Calculated properties

Crystal  Case  Functional  Remark  Final translational energy E_f of scattered He [eV]  Final-to-initial energy ratio of scattered He [%]  Polar emission angle of reflected helium, measured from the target normal [°]  Angular deflection of the scattered helium from its initial direction [°]
bare W(100)  one impact of a neutral 8 eV He atom, incident along the normal, on a line that passes 1.87 Å from W at the top and 1.94 Å from W at the top, slab at 0 K  r2SCAN molecular dynamics  not checked against measurements; one trajectory, not a mean  7.34  91.7  26  154